compound & symmetry & system & theory & remark & CBM effective mass [m_0] & experiment \\
\hline
RbLiMgF$_{4}$ & P4/mmm, no. 123 & under 2 GPa pressure & DFT-LDA & - & 0.56 & - \\
CsPt$_{2}$Se$_{3}$ & R$\bar{3}$m, no. 166 & (0001) plane strained biaxially by -0.5% & GGA-PBE & - & 0.41 & - \\
CdSnGe$_{2}$O$_{7}$ & C2, no. 5 & -2% [100] uniaxial strain & LAK & - & 0.28 & - \\
GeSiC$_{2}$ & P$\bar{4}$m2, no. 115 & (001) plane strained biaxially by -1.5% & GFN1-xTB (tight binding) & - & 0.38 & - \\
CaAl$_{2}$HfO$_{6}$ & Imm2, no. 44 & - & revPBE & - & 1.18 & - \\
omeiite (OsAs$_{2}$) & - & - & GGA-PBEsol & doubtful & 0.83 & - \\
thortveitite (Sc2Si2O7) & C2/m & - & GGA-PBEsol & - & 1.91 & - \\
AlB$_{3}$N$_{4}$ & Pmm2, no. 25 & under 3 GPa pressure & GFN1-xTB (tight binding) & - & 2.06 & - \\
RbAgO & P4/nmm & - & r²SCAN & - & 0.73 & - \\
Ta$_{2}$O$_{5}$ & Pmmn, no. 59 & - & GLLB-SC & - & 0.56 & - \\
TiO$_{2}$ & P3$_{2}$21, no. 154 & in the SnO$_{2}$ lattice & LDA+U & doubtful & 3.11 & unstrained TiO2 (anatase, I41/amd): electron mass = 1 m_e (approximate) \\
LaLuO$_{3}$ & P3m1, no. 156 & - & LAK & - & 1.19 & - \\
NaH$_{4}$BO$_{4}$ & P2$_{1}$/c, no. 14 & under 2 GPa pressure & PBE+D3(BJ) & - & 0.54 & - \\
TaNb$_{2}$AsO$_{10}$ & P4mm, no. 99 & - & GGA-PBEsol & - & 0.38 & - \\
MgZn$_{4}$O$_{5}$ & R3m, no. 160 & (0001)-plane biaxial strain: +1%, cell clamped out of plane & r²SCAN & - & 0.22 & - \\
BaSnO$_{2}$ & P4mm, no. 99 & - & DFT-LDA & - & 0.33 & - \\
Cd4S3Se & R3m & -1% biaxial strain in the (0001) plane & GGA-PBE & - & 0.10 & - \\
CsPbFBr$_{2}$ & P4/mmm, no. 123 & - & rev-vdW-DF2 & - & 0.25 & - \\
W2Mo2SSe7 & Pm & - & DFT-LDA & doubtful & 0.53 & - \\
cubic diamond (C) & - & (001) plane strained biaxially by -3% & PBE+D3 & - & 0.40 & unstrained C (diamond, Fd-3m): electron mass = 0.386 m_e (single crystal, conductivity, time-resolved cyclotron resonance) \\
MgAg$_{6}$Cl$_{8}$ & Fm$\bar{3}$m, no. 225 & - & GGA-PBE & - & 0.29 & - \\
TlAlTi$_{2}$S$_{6}$ & Pmm2, no. 25 & - & GGA-PBEsol & doubtful & 0.89 & - \\
Hf$_{3}$SnO$_{8}$ & Pmm2, no. 25 & - & GGA-PBEsol & - & 0.45 & - \\
AlB$_{4}$N$_{5}$ & R3m, no. 160 & - & GGA-PBE & - & 0.51 & - \\
CaAl$_{2}$ZrO$_{6}$ & R32, no. 155 & - & SCAN & - & 1.39 & - \\
KLaSn$_{2}$O$_{6}$ & P4/mmm, no. 123 & - & r²SCAN & - & 0.24 & - \\
CuAu-ordered Ga$_{2}$AsP & - & (001) plane strained biaxially by -1.5% & r²SCAN+D3(BJ) & - & 0.33 & - \\
OsRuAs$_{4}$ & P2/m, no. 10 & - & GGA-PBEsol & - & 0.32 & - \\
In$_{2}$GeHfO$_{7}$ & Cm, no. 8 & - & GGA-PBE & - & 0.37 & - \\
GaBP$_{2}$ & P3m1, no. 156 & - & LDA (VWN) & - & 0.32 & - \\
La$_{2}$WO$_{6}$ & I$\bar{4}$2m, no. 121 & - & GGA-PBEsol & doubtful & 3.57 & - \\
InAlN$_{2}$ & C2, no. 5 & - & GGA-PBEsol & - & 0.16 & - \\